monoclinic hafnium(IV) oxide, Si-for-Hf substitution paired with an O interstitial, charge 0, on the O site with 4 Hf at 2.14 to 2.25 Å, atom: O with 1 O at 1.44 Å, 1 Si at 1.83 Å and 2 Hf at 2.30 to 2.74 Å, part of the defect | HSE06 ΔSCF on r²SCAN geometries (remark: such values missed their lab check) | core-level O 1s binding-energy shift (relative to the mean over O's sites in the perfect crystal): 2.76 eV
wurtzite indium mononitride, Ni at an interstitial site | DFT (r2SCAN) | Bader charge of the Ni atom (defect charge +2): 0.70 e
bare RuAl(110), F atom (bonded to Mo, and to Ru of the surface) of intact adsorbed MoF6, coverage 1.00 per nm² | PBEsol ΔSCF on r²SCAN+rVV10 geometries (remark: not checked against measurements; partly dissociated, with a bond stretched by over 18%; at best metastable, as a reacted form is lower) | core-level F 1s binding-energy shift (relative to F bonded to Mo in gaseous MoF6, after adding the adsorbate-free surface's work function): -3.89 eV
gas-phase reaction SnCl3(NEtMe) → SnHCl3 + MeN=CHMe | transition-state theory on r²SCAN-D4//PBE0-D3(BJ) (remark: not checked against measurements) | log10 of the high-pressure rate constant in s⁻¹ (200 °C): -9.1 | log10 of the high-pressure rate constant in s⁻¹ (300 °C): -5.2 | log10 of the high-pressure rate constant in s⁻¹ (400 °C): -2.4
clean Si(001)-2×1, reaction NH3(g) → NH2* + H* (dissociative adsorption) at neighbouring atoms of two dimers in one row (bare Si and bare Si), 2.36 nm² cell | rev-vdW-DF2//r²SCAN+rVV10 (remark: not checked against measurements) | adsorption energy before reaction (negative if bound): -1.47 eV
surface decomposition of WF₆* to WF₅* + F* on the Si termination of tetragonal-phase WSi₂(112) | r²SCAN+rVV10//rev-vdW-DF2 (remark: this method puts whole depositions too far uphill) | reaction energy (each species adsorbed separately): -1.25 eV
methylated amorphous SiO2 (a model of SiOCH), with 2.8 Si-CH3 and 1.4 OH per nm², reaction O-H* + Ru(acac)3 → O-Ru(acac)2* + Hacac (Ru(acac)3 = tris(acetylacetonato)ruthenium) at a full inhibitor layer of bis(dimethylamino)dimethylsilane (bound by SiMe2(NMe2)2 + H* → SiC4H12N* + C2H7N; 0.7 per nm²), 1.45 nm² cell, gas at 10 Pa | transition-state theory on HSE06-D3(BJ)//r²SCAN+rVV10 (remark: not checked against measurements; crowded by its periodic images; one patch of a glass that a learned potential made; the slab may have a lower form; with estimated vibrations) | Arrhenius activation energy of the reaction from the adsorbed state (250 °C): 2.67 eV | log10 of the rate constant of the reaction from the adsorbed state in s⁻¹ (250 °C): -15.3
polar o-phase of HfO₂ (Pca2_1) with Si substituting 6.25% of the cations and 3.12% of the O sites left vacant without charge compensation, 0 GPa, Hf₃₀Si₂O₆₂ quasirandom supercell, single configuration, single domain, 1-axis on the long axis, 3-axis on the polarization vector as defined from cubic fluorite | DFT (r2SCAN) (remark: not checked against measurements) | piezoelectric constant e33: -1.53 C/m² | piezoelectric constant e31: -1.51 C/m² | piezoelectric constant e32: -0.98 C/m² | piezoelectric constant e15: -0.29 C/m² | piezoelectric constant e24: 0.92 C/m²
hydrolytic cleavage of Si–H by liquid water in the Si(GeH₃)₃–H cluster representing SiGe, in neat water with 3 additional explicit waters, associative route | ωB97M-V/C-PCM//B3LYP-D4 (remark: this method missed its lab check; the change with temperature is unreliable) | log10 of the Eyring rate per bond in s⁻¹ (80 °C, in pure water): -11.0 | log10 of the Eyring rate per bond in s⁻¹ (160 °C, in pure water): -8.2
a-InGaZnO₄ model prepared by cooling at 3 K/ps, In atom (neighbours O at 2.03, 2.04, 2.13, 2.34 and 2.54 Å; nearest metal Zn at 3.28 Å; 2.59 Å from the defect) at an O vacancy (charge +1; the missing O was bonded to 1 In, 1 Ga and 2 Zn; nearest metals Ga at 1.8 Å, Zn at 2.1 Å, Zn at 2.5 Å, In at 2.6 Å and Ga at 3.5 Å) | LAK on r²SCAN geometries (remark: not checked against measurements; a learned potential made the glass; it may ionize in a larger cell; the isotropic part lacks core polarization; this form is never the stable one in HSE06) | isotropic ¹¹⁵In hyperfine coupling: 84.0 MHz | principal ¹¹⁵In hyperfine value (smallest in size): 82.0 MHz | principal ¹¹⁵In hyperfine value (middle in size): 83.0 MHz | principal ¹¹⁵In hyperfine value (largest in size): 86.0 MHz
anatase modification of TiO₂, pseudomorphic (001) layer on LaNiO₃, I41/amd symmetry | HSE06 on r²SCAN+rVV10 geometries (remark: not checked against measurements) | computed band gap: 3.61 eV
gaseous RhF4⁻, triplet, anion of: rhodium tetrafluoride | ωB97X-D3(BJ) | Rh-F distance (center to ligand): 1.895 Å | smallest F-Rh-F angle: 89 degrees | largest F-Rh-F angle: 180 degrees